DFT results

## monoclinic HfO2 (space group #14), interstitial Ru atom (Ru_i), charge +3, spin 1/2, about Ci symmetry, nucleus: Ru with 6 O at 1.98 to 2.18 Å and 2 Hf at 2.58 Å, part of the defect and with the most spin
r2SCAN on HSE06 geometries results
remark: not checked against measurements
¹⁰¹Ru quadrupole coupling constant C_Q: 177 MHz